{"formula": "trigonal K3ClBr2", "sg": "P-3m1", "xc": "HSE06", "volume [Å³/atom]": 35}
{"formula": "rhombohedral perovskite LaCuO3", "case": "biaxially strained by -0.5% in the (10-10) plane", "xc": "r2SCAN", "density of states within about 0.2 eV of the Fermi level [states/eV per atom]": 0.254, "energy relative to the unstrained cell [meV/atom]": 0.445, "mean in-plane stress, positive in tension [GPa]": -1.300}
{"formula": "rhombohedral CaAl2P2", "sg": "R-3m", "xc": "optB88-vdW", "computed smallest direct gap [eV]": 1.691}
{"formula": "trigonal InGa3Te3Se", "sg": "P3m1", "case": "biaxially strained by +1.5% in the (0001) plane", "xc": "HSE06+D3", "remark": "without LO-TO splitting", "top optical phonon [cm-1]": 285}
{"formula": "tetragonal ordered Ge0.25Si0.75C", "sg": "P-4m2", "case": "uniaxial strain ∥ [001]: -3%", "xc": "TASK", "computed band gap [eV]": 1.9}
{"formula": "Ni6Ge2Si", "sg": "P-62m", "case": "-2% biaxial strain in the (0001) plane", "xc": "r2SCAN", "density of states within about 0.2 eV of the Fermi level [states/eV per atom]": 0.277}
{"formula": "orthorhombic Ta3W2Ti", "sg": "Cmm2", "xc": "r2SCAN", "volume [Å³/atom]": 17}
{"formula": "hexagonal RuAg3", "sg": "P-6m2", "xc": "PBEsol", "density [g/cm³]": 11.21, "mean distance to the nearest neighbour [Å]": 2.767, "lattice constant a [Å]": 2.767, "lattice constant c [Å]": 9.483, "mean distance from the Ag site to its 12 nearest neighbours [Å]": 2.820}
{"formula": "tetragonal Pd2Ag2Al", "sg": "I4/mmm", "case": "+3% [100]/[001] shear strain", "xc": "r2SCAN", "lowest optical phonon at the zone centre (negative if imaginary) [cm⁻¹]": 78.25}
{"formula": "HfNAt", "sg": "Pmmn", "xc": "HSE06+D3(BJ)", "volume [Å³/atom]": 24}
{"formula": "cubic VRu2Si", "sg": "Fm-3m", "xc": "PBEsol", "remark": "not the ground state", "lowest optical phonon at the zone centre (negative if imaginary) [cm⁻¹]": 238.5}
{"formula": "rhombohedral InGa4As2P3", "sg": "R3m", "case": "lattice fixed to that of InAl4As2P3", "xc": "MACE-MPA-0 (machine-learned potential)", "remark": "without LO-TO splitting", "top optical phonon [cm-1]": 359}
{"formula": "cubic ordered GaSb0.875As0.125", "sg": "F-43m", "xc": "PET-MAD-S 1.6+D3(BJ) (machine-learned potential)", "mean lattice thermal conductivity at 300 K [W/(m K)]": 25.64, "mean lattice thermal conductivity at 300 K with a single isotope of each element [W/(m K)]": 26.04}
{"formula": "monoclinic Ti4MoWC4", "sg": "Pm", "case": "biaxially strained by +0.75% in the (001) plane", "xc": "HSE06", "computed band gap [eV]": 0.0}
{"formula": "triclinic ordered InTe0.5S2.5", "sg": "P1", "xc": "MVS", "remark": "doubtful", "hole mass (harmonic mean over directions) [m_e]": 3.022}
{"formula": "orthorhombic Hf2ZrTaN4", "sg": "Pmm2", "xc": "PET-MAD-S 1.6 (machine-learned potential)", "bulk modulus [GPa]": 231}